Al3AsSb2 (P-4m2, no. 115) by r2SCAN → hole effective mass (harmonic mean over directions) 0.223 m₀
Pd8NbZr3 (C2/m, no. 12) by HSE06 → density of electronic states g(E) within roughly 0.4 eV on either side of the Fermi level 0.383 states/eV per atom
PdY (Cmcm, no. 63), uniaxial [010] strain of +2.4% by HSE03 (remark: doubtful) → elastic strain energy 3.051 meV per atom
CuAu2Pt3 (P-3m1, no. 164), uniaxial [1-100] strain of -1% by r2SCAN → avg. transverse strain εT 0.361 %
InCu2Rh3 (P4/mmm, no. 123), lattice parameters set to Rh3Zn2In values by r2SCAN → magnetic moment 0.30 μ_B/atom
Ga2Na2S3Se (C2, no. 5) by HISS → theoretical band gap 4.13 eV
In4Cu2SbPTe4 (C222, no. 21) by HSE06 → theoretical band gap 0.72 eV
Ca2SiSe5 (Cm) by HISS (remark: doubtful) → effective mass of electrons 0.36 m₀
WCl3 (R-3c, no. 167) by rSCAN (remark: doubtful: a missing or small moment may come from starting with too little spin, or none) → density of electronic states g(E) within roughly 0.2 eV on either side of the Fermi level 0.861 states/eV per atom
FeGaLa2O6 (R-3, no. 148) by PBEsol (remark: not the ground state) → lowest q = 0 optical phonon frequency ν_opt (minus sign if imaginary) -34.21 cm⁻¹
ScHg2CuTe4 (Cm, no. 8) by r2SCAN → E_f -0.47 eV/atom
Hf2TaSe4Te2 (P3m1), +1% uniaxial strain along [1-100], other dimensions held by r²SCAN+D3(BJ)-ATM → density of electronic states g(E) within roughly 0.2 eV on either side of the Fermi level 0.352 states/eV per atom, elastic strain energy 0.895 meV per atom, applied uniaxial stress (σ > 0 for tension) 1.084 GPa